HSE06 on r2SCAN geometries predicts that In2O3 in the Ia-3 structure with 3.12% substitution of In by Ta (9.5×10²⁰ cm⁻³) (periodic array of neutral dopants, site beside 6 O, at the undoped r2SCAN lattice, site symmetry 2, no spin-orbit coupling) (remark: this method missed its lab check; another form is close in energy, and other methods may prefer it) has a rigid-band blue shift of the absorption edge of the undoped host at the same electron density of 1.735 eV, an optical effective mass m*_opt from rigidly filling the undoped host's conduction band with as many electrons of 0.440 mₑ and an unscreened plasma energy of the undoped host in the rigid-band approximation at the same electron concentration of 2.45 eV.

r2SCAN gives InAs (F-43m) with Mg on 6.25% of the In sites (1.1×10²¹ cm⁻³) (periodic array of neutral dopants, at the undoped r2SCAN+rVV10 lattice, no spin-orbit coupling) (remark: the same calculation in HSE06 missed its lab check) an upward shift of the absorption onset energy of 0.697 eV, a hole optical mass of 0.528 mₑ and a bare free-carrier plasmon energy of 1.70 eV.

r2SCAN gives InAs (F-43m) with Ge on 3.12% of the As sites (5.6×10²⁰ cm⁻³) (periodic array of neutral dopants, at the undoped r2SCAN+rVV10 lattice, no spin-orbit coupling) (remark: the same calculation in HSE06 missed its lab check) a ΔEBM (pristine host, rigid-band model, equal hole density) of 0.396 eV, an optical mass m_opt of the pristine host in the rigid-band approximation (RBA) at equivalent hole doping of 0.473 mₑ and a bare plasma frequency ωp of the pristine host under rigid-band p-type doping to the same carrier density of 1.27 eV.

LAK on r2SCAN geometries predicts that Ti-substituted beta-Ga2O3 (C2/m, Ga-site fraction 2.5%, dopant concentration 9.5×10²⁰ cm⁻³) (periodic array of neutral dopants, site beside 6 O, at the undoped r2SCAN lattice, no spin-orbit coupling) (remark: the same calculation in HSE06 missed its lab check; dopant states pin the Fermi level, so the carrier count is an estimate) has a rigid-band blue shift of the absorption edge of the undoped host at the same electron density of 0.127 eV, an optical effective mass m*_opt from rigidly filling the undoped host's conduction band with as many electrons of 0.287 mₑ and an unscreened plasma energy of the undoped host in the rigid-band approximation at the same electron concentration of 0.371 eV.

r2SCAN predicts that S-doped InP (F-43m, 7.3×10²⁰ cm⁻³, 3.7% of P sites substituted) (periodic array of neutral dopants, at the undoped r2SCAN+rVV10 lattice, no spin-orbit coupling) (remark: the same calculation in HSE06 missed its lab check) has a rigid-band blue shift of the absorption edge of the undoped host at the same electron density of 1.036 eV, an optical effective mass m*_opt from rigidly filling the undoped host's conduction band with as many electrons of 0.276 mₑ and an unscreened plasma energy of the undoped host in the rigid-band approximation at the same electron concentration of 1.90 eV.

r2SCAN predicts that InAs (F-43m) with a substitutional cadmium concentration of 1.1×10²¹ cm⁻³ (6.25% of the indium sublattice) (periodic array of neutral dopants, at the undoped r2SCAN+rVV10 lattice, no spin-orbit coupling) (remark: the same calculation in HSE06 missed its lab check) has an upward shift of the absorption onset energy of 0.552 eV, a hole optical mass of 0.503 mₑ and a bare free-carrier plasmon energy of 1.75 eV.

HSE06 on r2SCAN geometries gives InGaZnO4 (R3m) with W on 11.1% of the In sites (1.4×10²¹ cm⁻³) (crystal with Ga and Zn in separate layers, periodic array of neutral dopants, at the undoped r2SCAN lattice, site symmetry m, no spin-orbit coupling) (remark: this method missed its lab check; dopant states pin the Fermi level, so the carrier count is an estimate) a rigid-band blue shift of the absorption edge of the undoped host at the same electron density of 0.483 eV, an optical effective mass m*_opt from rigidly filling the undoped host's conduction band with as many electrons of 0.309 mₑ and an unscreened plasma energy of the undoped host in the rigid-band approximation at the same electron concentration of 0.986 eV.

LAK on r2SCAN geometries predicts that Ge:In (Fd-3m, [In] = 2.0×10²⁰ cm⁻³, 0.463% of Ge sites) (periodic array of neutral dopants, at the undoped r2SCAN lattice, no spin-orbit coupling, conduction band edge taken at L) (remark: the same calculation in HSE06 missed its lab check) has an upward shift of the absorption onset energy of 0.244 eV, a hole optical mass of 0.274 mₑ and a bare free-carrier plasmon energy of 1.01 eV.

LAK on r2SCAN geometries gives InGaZnO4:W (R3m, 11.1% substitution on the Zn site, [W] = 1.4×10²¹ cm⁻³) (crystal with Ga and Zn in separate layers, periodic array of neutral dopants, at the undoped r2SCAN lattice, site symmetry m, no spin-orbit coupling) (remark: the same calculation in HSE06 missed its lab check) a rigid-band blue shift of the absorption edge of the undoped host at the same electron density of 1.854 eV, an optical effective mass m*_opt from rigidly filling the undoped host's conduction band with as many electrons of 0.627 mₑ and an unscreened plasma energy of the undoped host in the rigid-band approximation at the same electron concentration of 2.45 eV.

LAK on r2SCAN geometries predicts that InGaZnO4:Hf (R3m, 25% substitution on the In site, [Hf] = 3.1×10²¹ cm⁻³) (crystal with Ga and Zn in separate layers, periodic array of neutral dopants, at the undoped r2SCAN lattice, no spin-orbit coupling) (remark: the same calculation in HSE06 missed its lab check) has a rigid-band blue shift of the absorption edge of the undoped host at the same electron density of 1.960 eV, an optical effective mass m*_opt from rigidly filling the undoped host's conduction band with as many electrons of 0.646 mₑ and an unscreened plasma energy of the undoped host in the rigid-band approximation at the same electron concentration of 2.56 eV.

LAK on r2SCAN geometries predicts that InP (F-43m) with Te on 3.12% of the P sites (6.1×10²⁰ cm⁻³) (periodic array of neutral dopants, at the undoped r2SCAN+rVV10 lattice, no spin-orbit coupling) (remark: the same calculation in HSE06 missed its lab check) has a rigid-band blue shift of the absorption edge of the undoped host at the same electron density of 0.891 eV, an optical effective mass m*_opt from rigidly filling the undoped host's conduction band with as many electrons of 0.293 mₑ and an unscreened plasma energy of the undoped host in the rigid-band approximation at the same electron concentration of 1.70 eV.

HSE06 on r2SCAN geometries predicts that Ge (Fd-3m) with Sb on 1.56% of the Ge sites (6.8×10²⁰ cm⁻³) (periodic array of neutral dopants, at the undoped r2SCAN lattice, no spin-orbit coupling, conduction band edge taken at L) (remark: this method missed its lab check; the sampled k-points may miss some valleys) has an upward shift of the absorption onset energy (pristine host, same electron density, uniform neutralising background) of 0.438 eV, a Drude effective mass of the pure host with as many conduction electrons on a homogeneous positive background of 0.166 mₑ and an unscreened ωp of the jellium-compensated pristine host at equal electron concentration of 2.38 eV.

r2SCAN gives InGaZnO4 (R3m) with H on 6.25% of the O sites (3.1×10²¹ cm⁻³) (crystal with Ga and Zn in separate layers, periodic array of neutral dopants, site beside 1 Ga and 3 Zn, at the undoped r2SCAN lattice, no spin-orbit coupling) (remark: the same calculation in HSE06 missed its lab check) a rigid-band blue shift of the absorption edge of the undoped host at the same electron density of 1.984 eV, an optical effective mass m*_opt from rigidly filling the undoped host's conduction band with as many electrons of 0.659 mₑ and an unscreened plasma energy of the undoped host in the rigid-band approximation at the same electron concentration of 2.53 eV.

HSE06 on r2SCAN geometries predicts that Ge-doped GaAs (F-43m, 8.1×10²⁰ cm⁻³, 3.7% of As sites substituted) (periodic array of neutral dopants, at the undoped r2SCAN lattice, no spin-orbit coupling) (remark: this method missed its lab check) has an upward shift of the absorption onset energy of 0.367 eV, a hole optical mass of 0.400 mₑ and a bare free-carrier plasmon energy of 1.67 eV.

HSE06 on r2SCAN geometries predicts that P63mc ZnO containing 1.2×10²¹ cm⁻³ of Sc_Zn substitutional defects (2.78% of Zn sites) (periodic array of neutral dopants, at the undoped r2SCAN lattice, no spin-orbit coupling) (remark: this method missed its lab check) has a rigid-band blue shift of the absorption edge of the undoped host at the same electron density of 1.320 eV, an optical effective mass m*_opt from rigidly filling the undoped host's conduction band with as many electrons of 0.447 mₑ and an unscreened plasma energy of the undoped host in the rigid-band approximation at the same electron concentration of 1.90 eV.

HSE06 on r2SCAN geometries predicts that P63mc ZnO containing 1.2×10²¹ cm⁻³ of Ti_Zn substitutional defects (2.78% of Zn sites) (periodic array of neutral dopants, at the undoped r2SCAN lattice, no spin-orbit coupling) (remark: this method missed its lab check) has a rigid-band blue shift of the absorption edge of the undoped host at the same electron density of 1.887 eV, an optical effective mass m*_opt from rigidly filling the undoped host's conduction band with as many electrons of 0.533 mₑ and an unscreened plasma energy of the undoped host in the rigid-band approximation at the same electron concentration of 2.47 eV.

HSE06 on r2SCAN geometries predicts that P63mc ZnO containing 2.6×10²¹ cm⁻³ of Ti_Zn substitutional defects (6.25% of Zn sites) (periodic array of neutral dopants, at the undoped r2SCAN lattice, no spin-orbit coupling) (remark: this method missed its lab check) has a rigid-band blue shift of the absorption edge of the undoped host at the same electron density of 1.999 eV, an optical effective mass m*_opt from rigidly filling the undoped host's conduction band with as many electrons of 0.550 mₑ and an unscreened plasma energy of the undoped host in the rigid-band approximation at the same electron concentration of 2.57 eV.

r2SCAN predicts that ZnO (P63mc) with Lu on 6.25% of the Zn sites (2.6×10²¹ cm⁻³) (periodic array of neutral dopants, at the undoped r2SCAN lattice, no spin-orbit coupling) (remark: the same calculation in HSE06 missed its lab check) has a rigid-band blue shift of the absorption edge of the undoped host at the same electron density of 1.998 eV, an optical effective mass m*_opt from rigidly filling the undoped host's conduction band with as many electrons of 0.584 mₑ and an unscreened plasma energy of the undoped host in the rigid-band approximation at the same electron concentration of 2.50 eV.

TASK on r2SCAN geometries predicts that P63mc GaN containing 2.7×10²¹ cm⁻³ of Sn_Ga substitutional defects (6.25% of Ga sites) (periodic array of neutral dopants, at the undoped r2SCAN lattice, no spin-orbit coupling) (remark: the same calculation in HSE06 missed its lab check) has a rigid-band blue shift of the absorption edge of the undoped host at the same electron density of 2.227 eV, an optical effective mass m*_opt from rigidly filling the undoped host's conduction band with as many electrons of 0.603 mₑ and an unscreened plasma energy of the undoped host in the rigid-band approximation at the same electron concentration of 2.51 eV.

LAK on r2SCAN geometries gives Si-doped InAs (F-43m, 5.6×10²⁰ cm⁻³, 3.12% of In sites substituted) (periodic array of neutral dopants, at the undoped r2SCAN+rVV10 lattice, no spin-orbit coupling) (remark: the same calculation in HSE06 missed its lab check; the sampled k-points may miss some valleys) an upward shift of the absorption onset energy (pristine host, same electron density, uniform neutralising background) of 1.282 eV, a Drude effective mass of the pure host with as many conduction electrons on a homogeneous positive background of 0.251 mₑ and an unscreened ωp of the jellium-compensated pristine host at equal electron concentration of 1.75 eV.

r2SCAN predicts that crystalline germanium (Fd-3m) doped to 1.4×10²¹ cm⁻³ with substitutional phosphorus (3.12 atomic percent) (periodic array of neutral dopants, at the undoped r2SCAN lattice, no spin-orbit coupling, conduction band edge taken at L) (remark: the same calculation in HSE06 missed its lab check; the sampled k-points may miss some valleys) has an upward shift of the absorption onset energy (pristine host, same electron density, uniform neutralising background) of 0.621 eV, a Drude effective mass of the pure host with as many conduction electrons on a homogeneous positive background of 0.201 mₑ and an unscreened ωp of the jellium-compensated pristine host at equal electron concentration of 3.06 eV.

LAK on r2SCAN geometries gives ZnO (P63mc) with Zr on 1.39% of the Zn sites (5.9×10²⁰ cm⁻³) (periodic array of neutral dopants, at the undoped r2SCAN lattice, no spin-orbit coupling) (remark: the same calculation in HSE06 missed its lab check) a rigid-band blue shift of the absorption edge of the undoped host at the same electron density of 1.319 eV, an optical effective mass m*_opt from rigidly filling the undoped host's conduction band with as many electrons of 0.469 mₑ and an unscreened plasma energy of the undoped host in the rigid-band approximation at the same electron concentration of 1.86 eV.

HSE06 on r2SCAN geometries gives InGaZnO4:Y (R3m, 25% substitution on the Zn site, [Y] = 3.1×10²¹ cm⁻³) (crystal with Ga and Zn in separate layers, periodic array of neutral dopants, at the undoped r2SCAN lattice, no spin-orbit coupling) (remark: this method missed its lab check) a rigid-band blue shift of the absorption edge of the undoped host at the same electron density of 2.012 eV, an optical effective mass m*_opt from rigidly filling the undoped host's conduction band with as many electrons of 0.637 mₑ and an unscreened plasma energy of the undoped host in the rigid-band approximation at the same electron concentration of 2.58 eV.

TASK on r2SCAN geometries predicts that InAs (F-43m) with a substitutional beryllium concentration of 1.1×10²¹ cm⁻³ (6.25% of the indium sublattice) (periodic array of neutral dopants, at the undoped r2SCAN+rVV10 lattice, no spin-orbit coupling) (remark: the same calculation in HSE06 missed its lab check) has a ΔEBM (pristine host, rigid-band model, equal hole density) of 0.574 eV, an optical mass m_opt of the pristine host in the rigid-band approximation (RBA) at equivalent hole doping of 0.484 mₑ and a bare plasma frequency ωp of the pristine host under rigid-band p-type doping to the same carrier density of 1.78 eV.

HSE06 on r2SCAN geometries gives GaAs (F-43m) with Se on 3.12% of the As sites (6.9×10²⁰ cm⁻³) (periodic array of neutral dopants, at the undoped r2SCAN lattice, no spin-orbit coupling) (remark: this method missed its lab check; the sampled k-points may miss some valleys) an upward shift of the absorption onset energy (pristine host, same electron density, uniform neutralising background) of 0.771 eV, a Drude effective mass of the pure host with as many conduction electrons on a homogeneous positive background of 0.194 mₑ and an unscreened ωp of the jellium-compensated pristine host at equal electron concentration of 2.21 eV.

TASK on r2SCAN geometries predicts that Si-substituted In2O3 (Ia-3, 6.25% of the In sublattice, dopant concentration 1.9×10²¹ cm⁻³) (periodic array of neutral dopants, site beside 6 O, at the undoped r2SCAN lattice, site symmetry -3, no spin-orbit coupling) (remark: the same calculation in HSE06 missed its lab check; another form is close in energy, and other methods may prefer it) has a rigid-band blue shift of the absorption edge of the undoped host at the same electron density of 1.623 eV, an optical effective mass m*_opt from rigidly filling the undoped host's conduction band with as many electrons of 0.461 mₑ and an unscreened plasma energy of the undoped host in the rigid-band approximation at the same electron concentration of 2.39 eV.

r2SCAN gives InGaZnO4:Hf (R3m, 11.1% substitution on the In site, [Hf] = 1.4×10²¹ cm⁻³) (crystal with Ga and Zn in separate layers, periodic array of neutral dopants, at the undoped r2SCAN lattice, site symmetry m, no spin-orbit coupling) (remark: the same calculation in HSE06 missed its lab check; another form is close in energy, and other methods may prefer it) a rigid-band blue shift of the absorption edge of the undoped host at the same electron density of 1.350 eV, an optical effective mass m*_opt from rigidly filling the undoped host's conduction band with as many electrons of 0.467 mₑ and an unscreened plasma energy of the undoped host in the rigid-band approximation at the same electron concentration of 2.01 eV.

r2SCAN gives InGaZnO4 (R3m) doped with tantalum to 7.7×10²⁰ atoms/cm³ (6.25% of the gallium sites) (crystal with Ga and Zn in separate layers, periodic array of neutral dopants, at the undoped r2SCAN lattice, no spin-orbit coupling) (remark: the same calculation in HSE06 missed its lab check) a rigid-band blue shift of the absorption edge of the undoped host at the same electron density of 1.439 eV, an optical effective mass m*_opt from rigidly filling the undoped host's conduction band with as many electrons of 0.498 mₑ and an unscreened plasma energy of the undoped host in the rigid-band approximation at the same electron concentration of 2.06 eV.

LAK on r2SCAN geometries predicts that Cd-doped InAs (F-43m, 6.6×10²⁰ cm⁻³, 3.7% of In sites substituted) (periodic array of neutral dopants, at the undoped r2SCAN+rVV10 lattice, no spin-orbit coupling) (remark: the same calculation in HSE06 missed its lab check) has an upward shift of the absorption onset energy of 0.354 eV, a hole optical mass of 0.502 mₑ and a bare free-carrier plasmon energy of 1.34 eV.

TASK on r2SCAN geometries predicts that β-Ga2O3 (C2/m) with Si on 8.33% of the Ga sites (3.2×10²¹ cm⁻³) (periodic array of neutral dopants, site beside 4 O, at the undoped r2SCAN lattice, no spin-orbit coupling) (remark: the same calculation in HSE06 missed its lab check) has a rigid-band blue shift of the absorption edge of the undoped host at the same electron density of 1.821 eV, an optical effective mass m*_opt from rigidly filling the undoped host's conduction band with as many electrons of 0.597 mₑ and an unscreened plasma energy of the undoped host in the rigid-band approximation at the same electron concentration of 2.71 eV.

TASK on r2SCAN geometries predicts that P63mc ZnO containing 2.6×10²¹ cm⁻³ of Ga_Zn substitutional defects (6.25% of Zn sites) (periodic array of neutral dopants, at the undoped r2SCAN lattice, no spin-orbit coupling) (remark: the same calculation in HSE06 missed its lab check) has a rigid-band blue shift of the absorption edge of the undoped host at the same electron density of 1.948 eV, an optical effective mass m*_opt from rigidly filling the undoped host's conduction band with as many electrons of 0.559 mₑ and an unscreened plasma energy of the undoped host in the rigid-band approximation at the same electron concentration of 2.55 eV.

TASK on r2SCAN geometries gives P63mc GaN containing 1.2×10²¹ cm⁻³ of S_N substitutional defects (2.78% of N sites) (periodic array of neutral dopants, at the undoped r2SCAN lattice, no spin-orbit coupling) (remark: the same calculation in HSE06 missed its lab check) a rigid-band blue shift of the absorption edge of the undoped host at the same electron density of 1.516 eV, an optical effective mass m*_opt from rigidly filling the undoped host's conduction band with as many electrons of 0.445 mₑ and an unscreened plasma energy of the undoped host in the rigid-band approximation at the same electron concentration of 1.95 eV.